MgCdHgZnSe4 [No. 6]
functional: GLLB-SC
directionally averaged hole effective mass (harmonic mean): 0.289 m0

KIF2 [P63/mmc]
functional: PBEsol+D3(BJ)
directionally averaged hole effective mass (harmonic mean): 1.098 m0
elastic stiffness constant C11: 30.11 GPa
elastic stiffness constant C12: 15.49 GPa
elastic stiffness constant C13: 17.64 GPa
elastic stiffness constant C33: 32.18 GPa

AlNbO4 [No. 109]
functional: DFT-PBEsol
directionally averaged hole effective mass (harmonic mean): 1.772 m0
modulus of rigidity (Hill average): 110.7 GPa
VRH Young's modulus: 284.6 GPa
ΔE relative to C2/m: 59.73 meV/atom
Poisson's ratio νH in the Hill approximation: 0.285

Ca2Y2AgAuSe2Te4 [No. 38]
functional: vdW-DF3-opt1
directionally averaged hole effective mass (harmonic mean): 0.314 m0

InAl3P2Sb2 [No. 35]
functional: DFT-r2SCAN
directionally averaged hole effective mass (harmonic mean): 0.263 m0

CaAlAsO [No. 186]
functional: SOGGA11
directionally averaged hole effective mass (harmonic mean): 0.324 m0

InAl2As2Sb [No. 8]
functional: DFT-HSE06
directionally averaged hole effective mass (harmonic mean): 0.188 m0

CuGa3P2Te2 [No. 115]
functional: DFT-PBEsol
remark: doubtful: the gap is so narrow that the bands may be inverted
directionally averaged hole effective mass (harmonic mean): 0.134 m0

MgPb3Sn2Te6 [No. 12]
functional: DFT (LDA)
directionally averaged hole effective mass (harmonic mean): 0.111 m0

Zn4Si3GeN8 [No. 1]
functional: DFT-r2SCAN
remark: doubtful
directionally averaged hole effective mass (harmonic mean): 1.706 m0

HgPb2Cl4 [C2/m]
functional: rev-vdW-DF2
directionally averaged hole effective mass (harmonic mean): 0.574 m0
modulus of rigidity (Hill average): 3.60 GPa
VRH Young's modulus: 9.45 GPa
Poisson's ratio νH in the Hill approximation: 0.315
polycrystalline P-wave velocity: 1.645 km/s

Al3AsSb2 [No. 119]
functional: DFT-PBEsol
directionally averaged hole effective mass (harmonic mean): 0.184 m0
modulus of rigidity (Hill average): 31.36 GPa
VRH Young's modulus: 79.88 GPa
elastic stiffness constant C11: 107.1 GPa
elastic stiffness constant C12: 25.66 GPa

Al3P2As [No. 31]
functional: DFT-r2SCAN
directionally averaged hole effective mass (harmonic mean): 0.409 m0
modulus of rigidity (Hill average): 49.91 GPa
VRH Young's modulus: 125.5 GPa
Poisson's ratio νH in the Hill approximation: 0.257
empirically predicted hardness HV: 7.537 GPa

Rb2HfBr6 [No. 87]
functional: DFT-r2SCAN
remark: doubtful
directionally averaged hole effective mass (harmonic mean): 1.548 m0

Ag4OSe [No. 99]
functional: SCAN+rVV10
remark: doubtful
directionally averaged hole effective mass (harmonic mean): 0.469 m0

Ca2AlTaO6 [No. 225]
functional: mTASK
remark: doubtful
directionally averaged hole effective mass (harmonic mean): 1.144 m0